Computed values

crystal	system	theory	remark	result
CHNH2(ads) → NH2(ads) + CH(ads) on Mo(321)	-	r²SCAN+rVV10//rev-vdW-DF2	the same calculation in rev-vdW-DF2 missed its lab check	forward activation barrier from the adsorbed reactant 0.54 eV
MoO2Br2* → MoOBr2* + O* on the Si-terminated tetragonal MoSi2(112) surface	-	r²SCAN+rVV10//rev-vdW-DF2	the same calculation in rev-vdW-DF2 missed its lab check	forward activation barrier from the adsorbed reactant 0.01 eV; transition-state energy referenced to the vapour-phase reactant -3.32 eV
reaction Ni(CH2CHCH2)(Cp)* → Ni(CH2CHCH2)* + (Cp)* on Al/Ni-terminated NiAl(110)	-	rev-vdW-DF2	this method missed its lab check; the saddle is mainly another motion than the bond's breaking	forward activation barrier from the adsorbed reactant 1.27 eV; transition-state energy referenced to the vapour-phase reactant 0.66 eV
Hf(HBr)(NH)Br2* dissociation into Hf(NH)Br2* and HBr* on the Hf/N-terminated HfN(100) surface	-	RPBE//rev-vdW-DF2	freeing the products takes more than this barrier; a reactant or product has no intact minimum; further bonds break past the saddle	forward activation barrier from the adsorbed reactant 0.02 eV
reaction CH3O(a) → HCHO(a) + H(a) on RhSi(011) in the MnP structure with Si termination (axes b < a < c)	-	RPBE//rev-vdW-DF2	-	forward activation barrier from the adsorbed reactant 1.45 eV
COOH(a) → COH(a) + O(a) on the W(110) facet	-	optB88-vdW//rev-vdW-DF2	the same calculation in rev-vdW-DF2 missed its lab check	forward activation barrier from the adsorbed reactant 0.23 eV
elementary reaction *Al(Me-amd)(CH3)2 → *Al(Me-amd)(CH3) + *CH3 on CoAl(110) (Al/Co termination)	Me-amd: N,N'-dimethylacetamidinate	optB88-vdW//rev-vdW-DF2	the same calculation in rev-vdW-DF2 missed its lab check; a bond is so stretched that an adsorbate may be little more than its pieces	forward activation barrier from the adsorbed reactant 0.24 eV
the reaction AlH(CH3)Cl* → Al(CH3)Cl* + H* on Al/Rh-terminated RhAl(110)	-	rev-vdW-DF2	this method missed its lab check	forward activation barrier from the adsorbed reactant 0.04 eV; transition-state energy referenced to the vapour-phase reactant -2.61 eV
the reaction Rh(acac)(cod)* → Rh(cyclo[CH2CH2CHCHCH2CHCHCH])(acac)* + H* on Rh(111) precovered with 1.3 acac per nm²	1.57 nm² cell, acac: acetylacetonate, cod: 1,5-cyclooctadiene	RPBE//rev-vdW-DF2	the reactant is unbound in this method, so this means little	forward activation barrier from the adsorbed reactant 1.22 eV
the reaction cyclo[CH2CH2CH2CHCHCH]* → chd* + H* on Al-terminated Al3Ti(110)	chd: 1,3-cyclohexadiene	RPBE//rev-vdW-DF2	-	forward activation barrier from the adsorbed reactant 1.44 eV
surface reaction HN(CH3)2_ads → N(CH3)2_ads + H_ads on CoSi(100), Co/Si termination	-	optB88-vdW//rev-vdW-DF2	the same calculation in rev-vdW-DF2 missed its lab check	forward activation barrier from the adsorbed reactant 1.16 eV; transition-state energy referenced to the vapour-phase reactant -0.35 eV
AlH(CH2CHCH2)* dissociation into AlH* and CH2CHCH2* on the Al/Ir-terminated IrAl(110) surface	-	optB88-vdW//rev-vdW-DF2	the same calculation in rev-vdW-DF2 missed its lab check	forward activation barrier from the adsorbed reactant 0.49 eV
CH3C(O)N(a) → CH3CN(a) + O(a) on the Cu(111) facet	-	RPBE//rev-vdW-DF2	-	forward activation barrier from the adsorbed reactant 1.13 eV
EtCp(ads) → cyclo[C(CH2CH2)CHCHCHCH](ads) + H(ads) on Ru(10-11)	-	rev-vdW-DF2	this method missed its lab check	forward activation barrier from the adsorbed reactant 0.46 eV
SiH* + * → H* + Si* on Co(0001), with * a surface site	-	r²SCAN+rVV10//rev-vdW-DF2	the same calculation in rev-vdW-DF2 missed its lab check; the saddle is mainly another motion than the bond's breaking	forward activation barrier from the adsorbed reactant 0.50 eV
the reaction SiH2OC(CH3)(CHC(CH3)(O))* → SiHOC(CH3)(CHC(CH3)(O))* + H* on Ni/Si-terminated NiSi(010) (axes b < a < c)	-	rev-vdW-DF2	this method missed its lab check	forward activation barrier from the adsorbed reactant 0.11 eV
CH3F* → CH3* + F* on the Si-terminated CoSi2(111) surface	-	RPBE//rev-vdW-DF2	only an estimate, as no saddle converged	forward activation barrier from the adsorbed reactant 0.54 eV; transition-state energy referenced to the vapour-phase reactant 0.62 eV
SiCl2F2* → SiCl2F* + F* on the Si-terminated NbSi2(10-12) surface	-	RPBE//rev-vdW-DF2	the reactant is unbound in this method, so this means little	forward activation barrier from the adsorbed reactant 1.07 eV
H loss from cyclic CH(SiH3)CHCHCHCH* to cyclic CH(SiH2)CHCHCHCH* and adsorbed H on Si-terminated NiSi2(111)	-	RPBE//rev-vdW-DF2	-	forward activation barrier from the adsorbed reactant 1.63 eV; transition-state energy referenced to the vapour-phase reactant 1.42 eV
decomposition CO2* → CO* + O* over Si-terminated IrSi(011), indexed with b < a < c	-	rev-vdW-DF2	this method missed its lab check	forward activation barrier from the adsorbed reactant 0.63 eV; transition-state energy referenced to the vapour-phase reactant -0.34 eV
splitting of cyclo[CH2CH2CH2CH2CH] into cyclo[CH2CH2CH2CHCH] and atomic hydrogen on silicon-terminated PtSi(011) (all species adsorbed, axes b < a < c)	-	r²SCAN+rVV10//rev-vdW-DF2	the same calculation in rev-vdW-DF2 missed its lab check	forward activation barrier from the adsorbed reactant 1.23 eV
CH3CCH3* dissociation to CH3CCH2* and H* on C54-phase TiSi2(131) with mixed Si/Ti termination (indexed with a < b < c)	-	r²SCAN+rVV10//rev-vdW-DF2	the same calculation in rev-vdW-DF2 missed its lab check	forward activation barrier from the adsorbed reactant 0.66 eV
fragmentation of surface-bound CHCHCHC into CHCHC and CH adsorbates on ZrSi2(021) (Si as the terminating layer, unit cell edges c < a < b)	-	rev-vdW-DF2	this method missed its lab check	forward activation barrier from the adsorbed reactant 1.27 eV
reaction Al(acac)Cl* → AlCl* + acac* on Al-terminated RuAl(100)	acac: acetylacetonate	r²SCAN+rVV10//rev-vdW-DF2	the same calculation in rev-vdW-DF2 missed its lab check	forward activation barrier from the adsorbed reactant 2.32 eV
dissociation of MoO(NH3)Cl2* into MoOCl2* and NH3* on Mo/N-terminated β-Mo2N(001)	-	RPBE//rev-vdW-DF2	-	forward activation barrier from the adsorbed reactant 0.74 eV
SiCl3I* → SiCl2I* + Cl* on the Si-terminated tetragonal WSi2(112) surface	-	RPBE//rev-vdW-DF2	the reactant is unbound in this method, so this means little	forward activation barrier from the adsorbed reactant 0.65 eV
Ti(CH3)Br3* → TiBr3* + CH3* step on the Al-terminated (110) facet of γ-TiAl	-	r²SCAN+rVV10//rev-vdW-DF2	the same calculation in rev-vdW-DF2 missed its lab check; the slab's lower magnetic state isn't used	forward activation barrier from the adsorbed reactant 0.68 eV
SiHI* → SiI* + H* on the Si-terminated Mo5Si3(110) surface	-	optB88-vdW//rev-vdW-DF2	the same calculation in rev-vdW-DF2 missed its lab check	forward activation barrier from the adsorbed reactant 0.63 eV
the reaction CH2NH2* → CH2* + NH2* on Si-terminated TaSi2(10-12)	-	rev-vdW-DF2	this method missed its lab check	forward activation barrier from the adsorbed reactant 1.29 eV
reaction TaNCl* → TaN* + Cl* on N-terminated ε-TaN(10-11)	-	r²SCAN+rVV10//rev-vdW-DF2	the same calculation in rev-vdW-DF2 missed its lab check	forward activation barrier from the adsorbed reactant 0.54 eV
reaction Ru(acac)2(CO)* → Ru(acac)2* + CO* on Ru/Si-terminated CsCl-type RuSi(110)	acac: acetylacetonate	RPBE//rev-vdW-DF2	-	forward activation barrier from the adsorbed reactant 1.22 eV
the reaction Al(N(CH3)2)2(CH3)* → Al(N(CH3)2)2* + CH3* on Al-terminated Al3Ta(110)	-	r²SCAN+rVV10//rev-vdW-DF2	the same calculation in rev-vdW-DF2 missed its lab check	forward activation barrier from the adsorbed reactant 1.18 eV; transition-state energy referenced to the vapour-phase reactant -1.92 eV